Relaxed structures from a DFT study of these cases:
- H2 adsorbed on methylated amorphous SiO2 (a model of SiOCH), with 2.8 Si-CH3 and 1.4 OH per nm², carrying the product of O-H* + CoCp(CO)2 → O-Co(CO)2* + CpH
- the reaction Co(CO)2* + H2 → Co(CO)(H2)* + CO (with the co-reactant's H-H bond parted) on methylated amorphous SiO2 (a model of SiOCH), with 2.8 Si-CH3 and 1.4 OH per nm², carrying the product of O-H* + CoCp(CO)2 → O-Co(CO)2* + CpH
- the reaction Co(CO)2* + H2 → CoH(CO)2* + H* (with that H on an atom that held the fragment) on methylated amorphous SiO2 (a model of SiOCH), with 2.8 Si-CH3 and 1.4 OH per nm², carrying the product of O-H* + CoCp(CO)2 → O-Co(CO)2* + CpH

They can include metastable forms and reference structures, such as a clean host or a free molecule. Learned potentials proposed many of the starting structures, and made any amorphous part.

A slab (C5CoH21O57Si29), relaxed in r2SCAN+rVV10 with the first 34 atoms held:
113
Lattice="12.0481 0 0 -0.1842 12.0409 0 0 0 27.5" pbc="T T F"
H 6.495 8.504 6
H 1.397 2.37 6.221
H 5.891 4.253 6.189
H 11.44 11.547 6.236
O 0.269 11.59 6.618
O 0.771 2.226 6.933
O 8.161 3.645 7.092
H 10.634 4.226 7.212
Si 6.606 3.958 7.436
Si 6.571 8.685 7.449
Si 0.771 0.764 7.654
O 7.192 10.182 7.744
H 2.94 4.14 7.884
Si 9.444 3.98 8.027
O 5.941 2.668 8.148
O 7.549 7.546 8.092
O 5.076 8.57 8.086
O 2.237 0.405 8.21
O 6.488 5.182 8.481
O 9.145 0.083 8.704
O 11.695 0.874 8.784
O 9.067 5.368 8.81
O 3.884 10.753 8.875
O 9.703 2.679 8.951
Si 7.654 6.183 8.968
Si 7.948 10.878 9
Si 3.326 0.06 9.346
Si 10.2 1.178 9.301
Si 4.285 9.267 9.312
O 8.806 9.659 9.647
O 2.968 8.441 9.835
O 6.863 11.426 10.101
O 5.329 9.28 10.562
O 2.308 11.819 10.685
Si 3.017 4.298 9.33
O 3.014 5.893 9.466
O 4.472 1.164 9.662
Si 5.367 2.514 9.67
O 4.384 3.746 9.99
O 1.804 3.599 10.152
O 7.309 6.461 10.517
Si 2.851 7.023 10.578
O 6.531 2.622 10.814
O 10.324 1.087 10.902
Si 9.202 9.483 11.213
O 1.408 6.789 11.285
O 11.725 3.261 11.536
O 10.677 10.035 11.486
O 4.136 7.031 11.581
Si 1.295 3.317 11.666
O 9.023 7.968 11.718
Si 7.091 11.467 11.715
Si 10.46 2.337 11.921
O 9.034 3.16 11.856
Si 4.973 8.398 11.917
Si 7.578 2.411 12.039
Si 7.68 7.089 11.952
Si 2.004 0.293 12.132
O 7.934 0.846 12.067
O 8.171 10.347 12.096
O 1.965 1.93 12.217
O 0.315 11.834 12.339
O 6.412 7.96 12.516
O 1.681 4.574 12.647
O 5.859 11.268 12.742
Si 1.156 6.124 12.75
Si 11.424 10.614 12.795
O 3.982 9.243 12.872
O 8.013 5.964 13.037
O 0.26 9.362 13.305
O 2.743 11.614 13.253
O 10.743 1.829 13.411
O 11.695 6.131 13.353
O 7.083 2.761 13.544
O 1.928 7.178 13.735
H 9.211 3.877 13.754
O 10.391 11.254 13.885
Si 3.359 10.278 13.954
Si 1.13 8.48 14.351
Si 5.963 11.252 14.409
Si 10.326 0.715 14.512
O 9.172 4.275 14.633
Si 8.504 5.768 14.579
H 7.062 9.119 14.694
H 8.274 10.393 14.728
O 6.225 0.733 14.925
O 8.78 1.019 14.863
H 1.356 1.744 14.911
Si 7.38 1.869 14.919
Si 11.306 6.474 14.937
O 2.264 9.502 14.88
O 9.716 6.797 14.971
C 7.268 10.131 15.047
O 4.526 10.723 14.951
H 6.23 5.462 15.425
O 0.069 7.841 15.392
H 1.348 11.978 15.598
H 11.442 4.148 15.714
C 7.097 6.052 15.724
H 6.814 7.106 15.69
O 11.236 0.899 15.828
H 0.901 5.043 16.023
C 11.857 5.103 16.037
Co 0.894 1.104 16.085
H 7.232 10.129 16.139
C 7.216 2.776 16.503
H 6.296 3.359 16.537
C 2.474 1.457 16.624
H 8.063 3.423 16.713
H 7.346 5.809 16.757
O 3.551 1.697 16.932
H 11.55 5.285 17.069
H 7.15 2.018 17.287

A slab (C5CoH21O57Si29), relaxed in r2SCAN+rVV10 with the first 34 atoms held:
113
Lattice="12.0481 0 0 -0.1842 12.0409 0 0 0 27.5" pbc="T T F"
H 6.495 8.504 6
H 1.397 2.37 6.221
H 5.891 4.253 6.189
H 11.44 11.547 6.236
O 0.269 11.59 6.618
O 0.771 2.226 6.933
O 8.161 3.645 7.092
H 10.634 4.226 7.212
Si 6.606 3.958 7.436
Si 6.571 8.685 7.449
Si 0.771 0.764 7.654
O 7.192 10.182 7.744
H 2.94 4.14 7.884
Si 9.444 3.98 8.027
O 5.941 2.668 8.148
O 7.549 7.546 8.092
O 5.076 8.57 8.086
O 2.237 0.405 8.21
O 6.488 5.182 8.481
O 9.145 0.083 8.704
O 11.695 0.874 8.784
O 9.067 5.368 8.81
O 3.884 10.753 8.875
O 9.703 2.679 8.951
Si 7.654 6.183 8.968
Si 7.948 10.878 9
Si 3.326 0.06 9.346
Si 10.2 1.178 9.301
Si 4.285 9.267 9.312
O 8.806 9.659 9.647
O 2.968 8.441 9.835
O 6.863 11.426 10.101
O 5.329 9.28 10.562
O 2.308 11.819 10.685
Si 3.017 4.298 9.331
O 3.012 5.892 9.472
O 4.473 1.164 9.662
Si 5.369 2.514 9.671
O 4.386 3.745 9.99
O 1.803 3.597 10.148
O 7.305 6.462 10.516
Si 2.848 7.024 10.581
O 6.536 2.623 10.815
O 10.327 1.088 10.904
Si 9.202 9.477 11.211
O 1.405 6.798 11.29
O 11.725 3.266 11.537
O 10.683 10.02 11.469
O 4.132 7.035 11.586
Si 1.296 3.32 11.663
O 9.02 7.964 11.718
Si 7.094 11.465 11.715
Si 10.47 2.333 11.929
O 9.042 3.153 11.872
Si 4.97 8.401 11.918
Si 7.581 2.407 12.041
Si 7.675 7.089 11.952
Si 1.999 0.296 12.128
O 7.939 0.843 12.062
O 8.173 10.344 12.095
O 1.958 1.929 12.21
O 0.311 11.83 12.329
O 6.409 7.963 12.517
O 1.684 4.579 12.638
O 5.864 11.272 12.747
Si 1.157 6.126 12.753
Si 11.426 10.605 12.777
O 3.982 9.251 12.873
O 8.005 5.963 13.036
O 0.269 9.359 13.29
O 2.735 11.622 13.256
O 10.774 1.822 13.418
O 11.698 6.131 13.36
O 7.083 2.75 13.546
H 9.215 3.886 13.741
O 1.93 7.178 13.741
O 10.378 11.238 13.854
Si 3.352 10.285 13.952
Si 1.13 8.482 14.347
Si 5.963 11.25 14.413
Si 10.339 0.696 14.501
O 9.178 4.279 14.623
Si 8.504 5.769 14.577
H 7.047 9.107 14.693
H 8.265 10.375 14.727
O 8.792 1.005 14.844
O 6.238 0.726 14.944
Si 7.396 1.859 14.918
Si 11.303 6.481 14.941
O 2.26 9.508 14.882
O 9.712 6.805 14.964
C 7.259 10.116 15.048
O 4.518 10.734 14.952
O 2.537 2.743 15.199
H 6.234 5.45 15.431
O 0.062 7.856 15.388
C 1.866 1.9 15.597
C 7.1 6.044 15.726
H 6.811 7.097 15.693
O 11.239 0.823 15.83
H 11.441 4.163 15.753
H 0.89 5.069 16.061
C 11.847 5.127 16.061
H 7.225 10.112 16.14
Co 0.881 0.695 16.213
H 1.92 11.885 16.415
C 7.254 2.769 16.503
H 6.336 3.354 16.548
H 8.105 3.415 16.699
H 7.355 5.804 16.759
H 11.528 5.324 17.087
H 1.994 0.387 17.182
H 7.202 2.013 17.29
